Mg3Pd2PtGa3 [P-62m] by r2SCAN → worst-axis ρ_0λ 19.3 ×10⁻¹⁶ Ω m²
tetragonal TiFe4Si2 [P42/mnm] by r2SCAN → worst-axis ρ_0λ 26.5 ×10⁻¹⁶ Ω m², current spin polarisation P 35 %
orthorhombic Mg14SiBi [Amm2] by r2SCAN → worst-axis ρ_0λ 16.8 ×10⁻¹⁶ Ω m²
rhombohedral CsAg4Mn3Cl12 [R32] by r2SCAN+U+rVV10 → worst-axis ρ_0λ 143 ×10⁻¹⁶ Ω m², current spin polarisation P 100 %